Computed values

r2SCAN+rVV10 run on BuSH adsorbed on α-cristobalite SiO2(101) with 2.4 OSiMe3 and 2.4 OH per nm², coverage 0.61 per nm², intact (remark: distant slab atoms move, so it may depend on the cell's size; one of several forms of this termination) finished: min. d(H···S), H-bond with surface O-H as the donor = 2.27 Å
r2SCAN+rVV10 run on EtI adsorbed on hydroxylated α-Al2O3(0001), with 15.3 bridging OH per nm², coverage 0.73 per nm², intact finished: min. d(H···I), H-bond with surface O-H as the donor = 2.71 Å, largest I-C bond length change, adsorbed minus free molecule = 0.010 Å, largest C-H bond length change, adsorbed minus free molecule = 0.009 Å, largest change in d(C–C) from the free to the adsorbed molecule = 0.000 Å